First-principles data

When solute Hf atoms in Zr (space group P6_3/mmc) is calculated with PBEsol on r2SCAN geometries (remark: the same calculation in r2SCAN missed its lab check on differences between solutes), the activation energy for vacancy-mediated diffusion at equilibrium, referenced to the most stable site is 2.90 eV. When an extra Mn atom in porous organosilicate dielectric (SiCOH) with 2 CH3 : 3 Si (midgap Fermi level) is calculated with DD-PBE0 on r2SCAN geometries (remark: not checked against measurements; the glass is a bond-switching model; a higher charge may be more stable; no lower charge was tried), the preferred charge state is 2 e. We ran LAK on r2SCAN geometries on a Zn atom (bonded to 4 O; 3.63 Å from the defect) at an O vacancy (charge +2; the missing O was bonded to 2 In and 1 Zn; nearest metals In at 2.3 Å, In at 2.5 Å, Zn at 2.8 Å, Ga at 2.9 Å and Ga at 3.0 Å) in amorphous In-Ga-Zn-O (In:Ga:Zn = 2:1:3) (remark: such values missed their lab check; a learned potential made the glass) and found that its QCC C_Q for Zn-67 is 19.0 MHz. We ran RPBE//rev-vdW-DF2 on the elementary step *Al(CH3CH(CH2)CH3)(CH2CHCH2) → *Al(CH3CH(CH2)CH3) + *CH2CHCH2 on NiAl(100) (Al termination) and found that its activation energy from the adsorbed reactant is 0.48 eV. We ran r2SCAN-D4/SMD//B3LYP-D4 on the aqueous cleavage of the Si-H bond of Si(OH)3-H by acid hydrolysis with H3O⁺ (3 further explicit waters, etchant at 1 mol/L, associative path) (remark: this method missed its lab check; the change with temperature is unreliable; probably too high, as the hydronium must stay beside the bond) and found that its log10 of the Eyring rate constant per bond (s⁻¹) at 80 °C and 1 M etchant is -3.4 and its log10 of the Eyring rate constant per bond (s⁻¹) at 160 °C and 1 M etchant is -2.2. When C2H4 on Ir(100) (simulation cell of 1.19 nm² in the surface plane) is calculated with optB88-vdW//rev-vdW-DF2, the E_ads per adsorbate at 5.9 nm⁻² (average, negative = bound) is -1.35 eV and the E_ads per adsorbate at 6.7 nm⁻² (average, negative = bound) is -1.26 eV. When N on O's site next to Y on Hf's site in HfO2 (space group Pca21) (charge +1, at a 3-fold site of O, C1 symmetry, atom: the defect's N, with 1 O, 2 Hf and 1 Y as neighbours) is calculated with r²SCAN, the highest single-atom vibrational wavenumber with all other atoms frozen is 819 cm-1, the middle principal Einstein frequency of the atom with the rest of the lattice held fixed is 583 cm-1 and the single-atom vibrational frequency in the softest direction with all other atoms frozen is 350 cm-1. We ran LDA on Hf0.5Zr0.5O2:(Al,H) in the polar Pca2₁ phase, 6.25% cation-site Al and 3.12% anion-site H (fully relaxed, single Hf15Zr15Al2O62H2 SQS) (remark: not checked against measurements) and found that its average ion-clamped dielectric constant ε_∞ is 5.27. We ran TASK on V_O + 2 N (replacing 2 O beside the vacancy) near the a-InGaZnO4/a-SiO2 interface (model no. 2) (at a depth of 0.5 Å in amorphous InGaZnO4 from interface 2) (remark: one site in one model; the glass itself may hold the carrier; involves a charge at which two N have bonded as N2 or its anion; a nearby site is lower; a lower state of another sort isn't counted; the defect moves or rebonds away from this site; includes a wider rearrangement of the stack; an unsure charge correction; the same calculation in HSE06 missed its lab check) and found that its (+3/0) charge transition level above the VBM of amorphous InGaZnO4 is 0.98 eV. We ran r2SCAN with half a core hole on an O atom (neighbours Zn at 1.86 Å (which has 3 O), Zn at 1.95 Å (4 O), Zn at 2.02 Å (4 O), Zn at 2.12 Å (5 O); 2.69 Å from the defect) at an O vacancy (charge +2; the missing O was bonded to 1 In and 3 Zn; nearest metals Zn at 2.2 Å, Zn at 2.4 Å, Zn at 2.4 Å, In at 2.6 Å and Zn at 3.1 Å) in amorphous ternary oxide containing indium and zinc in a mole ratio of 1 to 3 (remark: such values missed their lab check; a learned potential made the glass) and found that its shift in the O K-edge absorption threshold with respect to the same atom without the defect is -0.07 eV and its centre-of-gravity shift of the O K-edge absorption spectrum with respect to the same atom in the defect-free cell is 0.52 eV. When an O atom (bonded to 1 In, 1 Ga and 1 Zn; to 2 Ga and 1 Zn without the defect; 2.23 Å from the defect) at interstitial H (charge -1; as H on metal; nearest metals Ga at 1.6 Å, Ga at 1.9 Å, Zn at 3.1 Å, In at 3.1 Å and Ga at 3.4 Å) in amorphous In-Ga-Zn-O (In:Ga:Zn = 2:1:2) is calculated with r²SCAN (remark: not checked against measurements; a learned potential made the glass; usually not the lowest form at this charge; includes a lasting rearrangement of the glass; without the cell's charged background, about 0.2 eV higher per unit of positive charge; with the core hole its sign may differ), the initial-state O 1s core-level binding energy shift relative to the O average in the defect-free film is -0.62 eV and the initial-state contribution to the O 1s binding energy shift, referenced to the same atom with no defect present is -0.90 eV. We ran HSE06 ΔSCF on r2SCAN+rVV10 geometries on a Cl atom (in ClH2Si; bonded to Si) of reacted SiH2Cl2 (split into ClH2Si (on Si) and Cl (on Si)) on bare Si(111), with adatoms and rest atoms (2×2) (adsorbed at an areal density of 0.65/nm²) (remark: its lab check passed, but had no case like this; the real surface's full reconstruction is left out; other products may be lower) and found that its binding energy E_b of the chlorine 2p3/2 level with respect to the vacuum level of the surface without adsorbates (calibrated to one measured line) is 204.39 eV. When the reaction La-O-H* + Sn(NMe2)4 → La-O-Sn(NMe2)3* + HNMe2 (next cycle's ligand exchange; following O-H* + LaCp3 → O-La(C5H5)2* + CpH and then O-La(C5H5)2* + H2O → O-La(C5H5)(OH)* + CpH and then O-La(C5H5)(OH)* + H2O → O-La(OH)2* + CpH; the grafted La is bonded to two O and two OH of the surface) on α-cristobalite SiO2(101) surface with 4.9 single silanol groups/nm² (periodic cell with a 1.63 nm² cross section) is calculated with transition-state theory on HSE06-D3(BJ)//r2SCAN+rVV10 (remark: r2SCAN+rVV10 missed its lab check on barriers; the products lie above the transition state; the reference surface relaxed to a lower form; the starting fragment isn't quite the equation's), the lg(k/s⁻¹) for passage over the barrier from the adsorbed state at 100 °C is 11.5, the lg(k/s⁻¹) for passage over the barrier from the adsorbed state at 200 °C is 11.6, the lg(k/s⁻¹) for passage over the barrier from the adsorbed state at 300 °C is 11.6 and the lg(k/s⁻¹) for passage over the barrier from the adsorbed state at 400 °C is 11.6. When a Ga atom (bonded to 4 O at 1.82 to 1.92 Å) in amorphous ternary oxide containing indium and gallium in a mole ratio of 2 to 1 (non-defective cell, melt-quench realization 3) is calculated with HSE06 on r2SCAN geometries (remark: such values missed their lab check; a learned potential made the glass), the ⁷¹Ga quadrupolar coupling constant C_Q is 21.4 MHz. We ran r²SCAN on Mn_i migration in TiTaN2 (space group I4_1/amd) (ordered phase of the alloy) (remark: not checked against measurements) and found that its activation energy for migration in the [100] direction is 0.85 eV, its migration energy for three-dimensional diffusion is 0.92 eV and its transition-state solution energy of Mn, highest saddle, vs. elemental bulk Mn is 6.67 eV. When W(NtBu)2(NMe2)2 adsorbed on bare GaN(10-10) (coverage 0.55 × 10¹⁴ cm⁻², molecular state) is calculated with r2SCAN+rVV10, the total Bader charge summed over the adsorbate atoms, net of nuclear charge is 0.08 e and the adsorption-induced vacuum level shift is -1.01 eV. We ran transition-state theory on HSE06-D3(BJ)//r2SCAN+rVV10 with a ωB97M-V cluster correction on the etch step (*N)SiF3 + CHF3(g) → *N(CHF2) + SiF4(g) (CHF3 breaking the last Si-N back bond; once the site has reacted with 2 HF) on β-Si3N4(0001) with 6.0 NH2 and 6.0 NH per nm² (1.50 nm² cell) (remark: r2SCAN+rVV10 missed its lab check on barriers) and found that its log10(r/s⁻¹) for barrier crossing per vacant site from the gas at 1 Torr and 25 °C is -55.5, its log10(r/s⁻¹) for barrier crossing per vacant site from the gas at 1 Torr and 250 °C is -31.4, its log10(r/s⁻¹) for barrier crossing per vacant site from the gas at 1 Torr and 600 °C is -18.3, its log10 of the rate constant in s⁻¹ for passage from the adsorbed state through the TS at 25 °C is -49.7, its log10 of the rate constant in s⁻¹ for passage from the adsorbed state through the TS at 250 °C is -23.7 and its log10 of the rate constant in s⁻¹ for passage from the adsorbed state through the TS at 600 °C is -9.9. We ran r2SCAN+rVV10 on rutile TiO2 with 1 Ti replaced by Sc and 1 by V in a supercell of 16 formula units (lowest-energy configuration found, relaxed to zero stress, space group Cm) (remark: not checked against measurements) and found that its average bond length d_av of Ti is 1.951 Å, its shortest Ti–ligand distance is 1.845 Å, its effective coordination number (ECoN) of Ti is 5.9, its largest deviation of Ti from its ideal lattice site is 0.14 Å, its average bond length d_av of V is 1.814 Å and its shortest V–ligand distance is 1.754 Å. When Au_Al at the Sb core of the 30° Shockley partial dislocation in AlSb (space group F-43m) (Burgers vector 1/6⟨112⟩, line along ⟨110⟩, glide plane (111), core structure: glide set, with its core atoms paired along the line, one defect per 17.5 Å of line) is calculated with r²SCAN, the shortest bond length of Au at the dislocation core in the -1 charge state is 2.70 Å, the Löwdin charge on Au at the dislocation core in charge state -1 is 0.53 e, the m_Hirshfeld(Au) at the dislocation core, q = -1 is 0.17 μB, the distance from the dislocation core center to the most stable site, q = -1 is 2.4 Å and the excess Voronoi volume of its most stable site in the clean dislocation core, for charge state -1 is 6.5 %. When La_Pb in B1 PbSe is calculated with HSE06 (remark: a further charge may be stable; this method missed its lab check), the most positive thermodynamically stable charge state is 1 e and the lowest value of q among the stable charge states is 0.00 e. We ran r²SCAN on an O atom (neighbours Ga at 1.86 Å (which has 4 O), Zn at 1.91 Å (4 O), Zn at 2.00 Å (4 O), Zn at 2.14 Å (5 O); 3.31 Å from the defect) at an O vacancy with one H 3.7 Å away (charge -1; as H on metal; the missing O was bonded to 1 Ga and 3 Zn; the metals nearest to the vacant site are Ga at 1.3 Å, Ga at 1.7 Å, Zn at 2.3 Å, Zn at 3.3 Å and Zn at 3.4 Å) in amorphous In-Ga-Zn-O (In:Ga:Zn = 1:3:6) (remark: such values missed their lab check; a learned potential made the glass; metals trap two of the electrons, and in HSE06 such forms are almost never as stable as charge +1) and found that its ¹⁷O quadrupole coupling constant (C_Q) is 2.13 MHz and its asymmetry parameter η of the electric field gradient tensor is 0.67. When P_i migration in NbAl3 (space group I4/mmm) (along [001], the slowest diffusion direction) is calculated with RPBE + harmonic transition-state theory on rescaled r2SCAN geometries and vibrations (remark: not checked against measurements; most of the impurity would be trapped at vacancies, so a measured diffusivity would be lower), the log₁₀[D(100 °C)/(m² s⁻¹)] is -16.4, the log₁₀[D(400 °C)/(m² s⁻¹)] is -11.6, the log₁₀[D(800 °C)/(m² s⁻¹)] is -9.4, the effective activation energy of diffusivity, −k_B d(ln D)/d(1/T), at 400 °C is 0.79 eV and the log₁₀[D₀/(m² s⁻¹)] at 400 °C is -5.7. We ran DD-PBE0 on HSE06 geometries on the Fe_Ga-Si_Ga associate in monoclinic Ga2O3 (charge +1, spin 5/2, on the Ga site with 4 O at a mean 1.84 Å and the Ga site with 6 O at a mean 2.00 Å, about Cs symmetry, nucleus: Ga with 4 O at 1.83 to 1.86 Å, 3.28 Å from the atom with the most spin, mean of 2 alike) (remark: the isotropic part lacks core polarization) and found that its isotropic hyperfine parameter a(⁶⁹Ga) is 4.42 MHz and its dipolar hyperfine coupling T(⁶⁹Ga) (A∥ = A_iso + 2T) is 0.74 MHz. We ran HSE06 on Mn_i migration in zircon-type HfSiO4 (path: the lowest for long-range travel along one line, charge +3) (remark: not checked against measurements) and found that its E_mig is 0.75 eV and its pressure derivative of the migration barrier, dE_m/dP is 0.8 Å3. When the Sn_Ga-V_Ga associate in InGaZnO4 (space group P2/m) (ordered cations, spin moment of 2 μB in the 0 charge state and 1 μB in the -1 charge state) is calculated with HISS (remark: one charge is never the lowest (negative U); the spin is unsure; such values missed their lab check), the reorganization energy in charge state 0, from the optimized geometry of charge state -1 is 1.18 eV, the dimensionless Huang–Rhys coupling constant S for the defect relaxing in charge state 0 from its charge -1 geometry is 41, the effective phonon energy ħΩ in charge state 0, along the 0/-1 configuration coordinate is 25 meV, the reorganization energy in charge state -1, from the optimized geometry of charge state 0 is 1.44 eV, the dimensionless Huang–Rhys coupling constant S for the defect relaxing in charge state -1 from its charge 0 geometry is 44 and the effective phonon energy ħΩ in charge state -1, along the 0/-1 configuration coordinate is 30 meV. We ran optB88-vdW//rev-vdW-DF2 on SiH2I2(a) → SiHI2(a) + H(a) on Si-terminated TaSi2(10-12) predosed to a coverage of 17.7 Ta atoms/nm² (simulation cell of 1.53 nm² in the surface plane) (remark: the same calculation in rev-vdW-DF2 missed its lab check on clean surfaces' barriers; the layer has a lower arrangement that the search missed; the surface itself rearranges; only an estimate, as no saddle converged; a reactant or product has no intact minimum) and found that its E_TS − E(gas-phase reactant) is -0.80 eV. When silicon oxidation by aqueous H2O2 in the cluster approximation (Si-Si bond of Si(SiH3)F2-SiH3) (microsolvated with 1 extra H2O, 1 mol·L⁻¹ etchant, oxidation in several steps) is calculated with r2SCAN-D4/SMD//B3LYP-D4 (remark: this method missed its lab check; a structure keeps a stray imaginary mode), the Gibbs energy of the third transition state relative to the separated reactants (Si-O forming, Si-Si breaking, O-O breaking and H transfer, 25 °C) is 48.5 kJ/mol. When the aqueous cleavage of the Si-O bond of Si(CH3)2(OH)-OH (a cluster model of a low-k organosilicate) by OH⁻ (3 further explicit waters, etchant at 1 mol/L, associative path) is calculated with ωB97M-V/SMD//B3LYP-D4 (remark: this method missed its lab check), the in vacuo electronic energy contribution to the free energy of activation at 25 °C is -75.7 kJ/mol, the implicit solvation contribution to the free energy barrier at 25 °C is 65.5 kJ/mol, the vibrational zero-point term in the activation Gibbs energy at T = 25 °C is 15.5 kJ/mol, the thermal enthalpy term ΔH‡_therm of the Gibbs energy of activation at 25 °C is -3.9 kJ/mol and the entropy correction (-TΔS) to the Gibbs activation energy at 25 °C is 60.3 kJ/mol. We ran r2SCAN+rVV10 on Pd_i in ordered Mg0.75Cd0.25Te (space group P-43m) (ordered phase of the alloy) and found that its nearest-neighbour Pd–Te distance, charge state +1 is 2.69 Å and its nearest-neighbour Pd–Te distance, charge state 0 is 2.76 Å. We ran PBE0-D3(BJ)//ωB97X-D3(BJ) on the addition MoO2(acac)2(g) + NH3(g) → Mo(NH2O)(acac)2(OH)(g) (acac: acetylacetonate) (remark: not checked against measurements; DFT didn't confirm the whole path; part of the path wasn't followed, so the barrier may be higher) and found that its enthalpy of the singlet transition state for step 1 of 2 relative to the separated reactants at 298 K is 235.8 kJ/mol. When HfO2 (polar orthorhombic, Pca2_1) co-doped with Y on 6.25% and Ce on 3.12% of cation sites, with charge-compensating vacancies on 1.56% of the O sublattice (fully relaxed, single Hf29Y2CeO63 SQS) is calculated with LDA, the ⟨ε^S⟩, static relative permittivity is 21.9, the κ along the long axis a (static, fixed strain) is 19.6, the strain-clamped static dielectric constant ε_bb is 23.5 and the polar-axis (c) static dielectric constant, strain-clamped is 22.8. When the Ge-Ge bond oxidation of Ge(GeH3)3-GeH3 (germanium cluster model) by peracetic acid with HF in aqueous solution (+3 explicit H2O, [preassociated etchant] = 1 M, one-step oxidation) is calculated with ωB97M-V/SMD//B3LYP-D4 (remark: this method missed its lab check; the change with temperature is unreliable; B3LYP-D4 and ωB97M-V disagree, so the saddle may be misplaced; probably too high, as this functional overestimates saddles with a long O-O bond; ωB97M-V's barriers for Ge and SiGe are far above those from measured etch rates), the effective activation Gibbs energy at 80 °C (maximum rise above the lowest preceding minimum, reactants included) is 161.1 kJ/mol and the base-10 logarithm of the per-bond Eyring rate in s⁻¹ at 80 °C and a pre-associated etchant concentration of 1 mol L⁻¹ is -11.0.